First-principles data

[AMSET without the carriers' screening of phonons (r2SCAN's bands fitted to HSE06's, with spin-orbit coupling)] OsW2Te4 [P1]: POP share of the total electron scattering rate at 600 K (pure crystal) = 79 %, n-type power factor anisotropy at 600 K (AMSET, best-axis peak over worst-axis value at the same doping) = 1.8, n-type PF_max at 600 K (AMSET, best axis) = 27.7 μW/(cm K²), electrical conductivity at an electron concentration of 10¹⁹ cm⁻³ and 600 K (AMSET) = 45 S/cm, μ_n from AMSET at 600 K and 10¹⁹ electrons/cm³ = 27 cm2/V·s
[AMSET without the carriers' screening of phonons (r2SCAN's bands fitted to HSE06's, with spin-orbit coupling)] Cd3Te2S [P3m1]: POP share of the total electron scattering rate at 600 K (pure crystal) = 97 %, n-type power factor anisotropy at 600 K (AMSET, best-axis peak over worst-axis value at the same doping) = 1.1, n-type PF_max at 600 K (AMSET, best axis) = 4.0 μW/(cm K²), electrical conductivity at an electron concentration of 10¹⁹ cm⁻³ and 600 K (AMSET) = 162 S/cm, μ_n from AMSET at 600 K and 10¹⁹ electrons/cm³ = 101 cm2/V·s
[AMSET without the carriers' screening of phonons (r2SCAN's bands fitted to HSE06's, with spin-orbit coupling)] Sb2Se3 [P2_1/m], temperature: 600, bands: hse06, carriers: electrons, doping: 19: POP share of the total electron scattering rate at 600 K (pure crystal) = 93 %, polar optical phonon scattering rate of electrons in the pure crystal at 600 K = 108.6 per ps, electrical conductivity at an electron concentration of 10¹⁹ cm⁻³ and 600 K (AMSET) = 98 S/cm, AMSET-predicted Seebeck coefficient α at 600 K for 10¹⁹ cm⁻³ electron doping = -265 uV/K
[AMSET without the carriers' screening of phonons (r2SCAN's bands fitted to HSE06's, with spin-orbit coupling)] LuAgMgTe3 [R3m]: POP share of the total electron scattering rate at 600 K (pure crystal) = 94 %, n-type power factor anisotropy at 600 K (AMSET, best-axis peak over worst-axis value at the same doping) = 5.8, n-type PF_max at 600 K (AMSET, best axis) = 21.6 μW/(cm K²), electrical conductivity at an electron concentration of 10¹⁹ cm⁻³ and 600 K (AMSET) = 27 S/cm, μ_n from AMSET at 600 K and 10¹⁹ electrons/cm³ = 17 cm2/V·s
[AMSET without the carriers' screening of phonons (r2SCAN's bands fitted to HSE06's, with spin-orbit coupling)] RhSbTe [P2_13], temperature: 600, bands: hse06, carriers: electrons, doping: 19: POP share of the total electron scattering rate at 600 K (pure crystal) = 91 %, polar optical phonon scattering rate of electrons in the pure crystal at 600 K = 33.3 per ps, AMSET-predicted Seebeck coefficient α at 600 K for 10¹⁹ cm⁻³ electron doping = -499 uV/K
[AMSET without the carriers' screening of phonons (r2SCAN's bands fitted to HSE06's, with spin-orbit coupling)] CuAuSiTe3 [Cc], temperature: 600, bands: hse06, carriers: electrons, doping: 19: POP share of the total electron scattering rate at 600 K (pure crystal) = 71 %, polar optical phonon scattering rate of electrons in the pure crystal at 600 K = 33.0 per ps, AMSET-predicted Seebeck coefficient α at 600 K for 10¹⁹ cm⁻³ electron doping = -316 uV/K
[AMSET without the carriers' screening of phonons (r2SCAN's bands fitted to HSE06's, with spin-orbit coupling)] Ba4PdAs2 [Cc]: POP share of the total electron scattering rate at 600 K (pure crystal) = 97 %, n-type power factor anisotropy at 600 K (AMSET, best-axis peak over worst-axis value at the same doping) = 2.6, n-type PF_max at 600 K (AMSET, best axis) = 8.1 μW/(cm K²), electrical conductivity at an electron concentration of 10¹⁹ cm⁻³ and 600 K (AMSET) = 7 S/cm, μ_n from AMSET at 600 K and 10¹⁹ electrons/cm³ = 4 cm2/V·s
[AMSET without the carriers' screening of phonons (r2SCAN's bands fitted to HSE06's, with spin-orbit coupling)] InSbTe [Pnma], temperature: 600, bands: hse06, carriers: electrons, doping: 19: POP share of the total electron scattering rate at 600 K (pure crystal) = 71 %, polar optical phonon scattering rate of electrons in the pure crystal at 600 K = 48.7 per ps, electrical conductivity at an electron concentration of 10¹⁹ cm⁻³ and 600 K (AMSET) = 130 S/cm, AMSET-predicted Seebeck coefficient α at 600 K for 10¹⁹ cm⁻³ electron doping = -284 uV/K
[AMSET without the carriers' screening of phonons (r2SCAN's bands fitted to HSE06's, with spin-orbit coupling)] RbInSb4 [C2], temperature: 600, bands: hse06, carriers: electrons, doping: 19: POP share of the total electron scattering rate at 600 K (pure crystal) = 83 %, polar optical phonon scattering rate of electrons in the pure crystal at 600 K = 77.7 per ps, electrical conductivity at an electron concentration of 10¹⁹ cm⁻³ and 600 K (AMSET) = 47 S/cm, AMSET-predicted Seebeck coefficient α at 600 K for 10¹⁹ cm⁻³ electron doping = -463 uV/K
[AMSET without the carriers' screening of phonons (r2SCAN's bands fitted to HSE06's, with spin-orbit coupling)] ordered CdSb0.5As0.5 [Pca2_1], temperature: 600, bands: hse06, carriers: electrons, doping: 19: POP share of the total electron scattering rate at 600 K (pure crystal) = 89 %, polar optical phonon scattering rate of electrons in the pure crystal at 600 K = 48.9 per ps, electrical conductivity at an electron concentration of 10¹⁹ cm⁻³ and 600 K (AMSET) = 205 S/cm, AMSET-predicted Seebeck coefficient α at 600 K for 10¹⁹ cm⁻³ electron doping = -346 uV/K
[AMSET (r2SCAN's bands fitted to HSE06's, with spin-orbit coupling)] Cs2NiTe2 [Pbam], temperature: 600, bands: hse06, carriers: electrons, doping: 21: POP share of the total electron scattering rate at 600 K (pure crystal) = 94 %
[AMSET without the carriers' screening of phonons (r2SCAN's bands fitted to HSE06's, with spin-orbit coupling)] CsAlSb4 [Pnma], temperature: 600, bands: hse06, carriers: electrons, doping: 19: POP share of the total electron scattering rate at 600 K (pure crystal) = 82 %, polar optical phonon scattering rate of electrons in the pure crystal at 600 K = 36.2 per ps, electrical conductivity at an electron concentration of 10¹⁹ cm⁻³ and 600 K (AMSET) = 195 S/cm, AMSET-predicted Seebeck coefficient α at 600 K for 10¹⁹ cm⁻³ electron doping = -255 uV/K
[AMSET without the carriers' screening of phonons (r2SCAN's bands fitted to HSE06's, with spin-orbit coupling)] stannite Cu2CdSiTe4, temperature: 600, bands: hse06, carriers: electrons, doping: 19: POP share of the total electron scattering rate at 600 K (pure crystal) = 83 %, polar optical phonon scattering rate of electrons in the pure crystal at 600 K = 32.3 per ps, electrical conductivity at an electron concentration of 10¹⁹ cm⁻³ and 600 K (AMSET) = 209 S/cm, AMSET-predicted Seebeck coefficient α at 600 K for 10¹⁹ cm⁻³ electron doping = -282 uV/K
[AMSET without the carriers' screening of phonons (r2SCAN's bands fitted to HSE06's, with spin-orbit coupling)] K2CdSn [Cmcm], temperature: 600, bands: hse06, carriers: electrons, doping: 19: POP share of the total electron scattering rate at 600 K (pure crystal) = 90 %, polar optical phonon scattering rate of electrons in the pure crystal at 600 K = 131.9 per ps, electrical conductivity at an electron concentration of 10¹⁹ cm⁻³ and 600 K (AMSET) = 37 S/cm, AMSET-predicted Seebeck coefficient α at 600 K for 10¹⁹ cm⁻³ electron doping = -310 uV/K
[AMSET without the carriers' screening of phonons (r2SCAN's bands fitted to HSE06's, with spin-orbit coupling)] Ag2CdGeTe4 [I-4], temperature: 600, bands: hse06, carriers: electrons, doping: 19: POP share of the total electron scattering rate at 600 K (pure crystal) = 88 %, polar optical phonon scattering rate of electrons in the pure crystal at 600 K = 26.1 per ps, electrical conductivity at an electron concentration of 10¹⁹ cm⁻³ and 600 K (AMSET) = 275 S/cm, AMSET-predicted Seebeck coefficient α at 600 K for 10¹⁹ cm⁻³ electron doping = -188 uV/K
[AMSET without the carriers' screening of phonons (r2SCAN's bands fitted to HSE06's, with spin-orbit coupling)] KGaSb4 [Pnma], temperature: 600, bands: hse06, carriers: electrons, doping: 19: POP share of the total electron scattering rate at 600 K (pure crystal) = 80 %, polar optical phonon scattering rate of electrons in the pure crystal at 600 K = 27.5 per ps, electrical conductivity at an electron concentration of 10¹⁹ cm⁻³ and 600 K (AMSET) = 273 S/cm, AMSET-predicted Seebeck coefficient α at 600 K for 10¹⁹ cm⁻³ electron doping = -258 uV/K
[AMSET without the carriers' screening of phonons (r2SCAN's bands fitted to HSE06's, with spin-orbit coupling)] HgGa4P4Se [R3m]: POP share of the total electron scattering rate at 600 K (pure crystal) = 93 %, n-type power factor anisotropy at 600 K (AMSET, best-axis peak over worst-axis value at the same doping) = 2.6, n-type PF_max at 600 K (AMSET, best axis) = 44.0 μW/(cm K²), electrical conductivity at an electron concentration of 10¹⁹ cm⁻³ and 600 K (AMSET) = 178 S/cm, μ_n from AMSET at 600 K and 10¹⁹ electrons/cm³ = 111 cm2/V·s
[AMSET without the carriers' screening of phonons (r2SCAN's bands fitted to HSE06's, with spin-orbit coupling)] CuAsTeSe [Pnma], temperature: 600, bands: hse06, carriers: electrons, doping: 19: POP share of the total electron scattering rate at 600 K (pure crystal) = 76 %, polar optical phonon scattering rate of electrons in the pure crystal at 600 K = 33.8 per ps, AMSET-predicted Seebeck coefficient α at 600 K for 10¹⁹ cm⁻³ electron doping = -319 uV/K
[AMSET without the carriers' screening of phonons (r2SCAN's bands fitted to HSE06's, with spin-orbit coupling)] SrPb4Se5 [R-3m]: POP share of the total electron scattering rate at 600 K (pure crystal) = 98 %, n-type power factor anisotropy at 600 K (AMSET, best-axis peak over worst-axis value at the same doping) = 481.8, n-type PF_max at 600 K (AMSET, best axis) = 4.3 μW/(cm K²), electrical conductivity at an electron concentration of 10¹⁹ cm⁻³ and 600 K (AMSET) = 81 S/cm, μ_n from AMSET at 600 K and 10¹⁹ electrons/cm³ = 51 cm2/V·s
[AMSET without the carriers' screening of phonons (r2SCAN's bands fitted to HSE06's, with spin-orbit coupling)] TlCuHfTe3 [Pnma]: POP share of the total electron scattering rate at 600 K (pure crystal) = 96 %, n-type power factor anisotropy at 600 K (AMSET, best-axis peak over worst-axis value at the same doping) = 679.1, n-type PF_max at 600 K (AMSET, best axis) = 28.2 μW/(cm K²), electrical conductivity at an electron concentration of 10¹⁹ cm⁻³ and 600 K (AMSET) = 19 S/cm, μ_n from AMSET at 600 K and 10¹⁹ electrons/cm³ = 12 cm2/V·s
[AMSET without the carriers' screening of phonons (r2SCAN's bands fitted to HSE06's, with spin-orbit coupling)] ordered AgGa0.5Al0.5Te2 [I-42m], temperature: 600, bands: hse06, carriers: electrons, doping: 19: POP share of the total electron scattering rate at 600 K (pure crystal) = 88 %, polar optical phonon scattering rate of electrons in the pure crystal at 600 K = 34.8 per ps, electrical conductivity at an electron concentration of 10¹⁹ cm⁻³ and 600 K (AMSET) = 230 S/cm, AMSET-predicted Seebeck coefficient α at 600 K for 10¹⁹ cm⁻³ electron doping = -221 uV/K
[AMSET without the carriers' screening of phonons (r2SCAN's bands fitted to HSE06's, with spin-orbit coupling)] ZrAt2 [P6_3/mmc], temperature: 600, bands: hse06, carriers: electrons, doping: 19: POP share of the total electron scattering rate at 600 K (pure crystal) = 15 %, polar optical phonon scattering rate of electrons in the pure crystal at 600 K = 1.0 per ps, AMSET-predicted Seebeck coefficient α at 600 K for 10¹⁹ cm⁻³ electron doping = -468 uV/K
[r2SCAN] Ag3Cu3V2Te8 [R3m], temperature: 600, carriers: electrons, doping: 19: POP share of the total electron scattering rate at 600 K (pure crystal) = 62 %, polar optical phonon scattering rate of electrons in the pure crystal at 600 K = 138.1 per ps, deformation potential constant E_1 for electrons = 1.6 eV, electronic relative permittivity ε_el provided to AMSET = 9.1, total (electronic + ionic) dielectric constant passed to AMSET = 10.0, effective polar optical phonon energy = 12 meV
[AMSET without the carriers' screening of phonons (r2SCAN's bands fitted to HSE06's, with spin-orbit coupling)] Sr3LuBi3 [Pnma]: POP share of the total electron scattering rate at 600 K (pure crystal) = 94 %, n-type power factor anisotropy at 600 K (AMSET, best-axis peak over worst-axis value at the same doping) = 3.7, n-type PF_max at 600 K (AMSET, best axis) = 8.6 μW/(cm K²), electrical conductivity at an electron concentration of 10¹⁹ cm⁻³ and 600 K (AMSET) = 15 S/cm, μ_n from AMSET at 600 K and 10¹⁹ electrons/cm³ = 9 cm2/V·s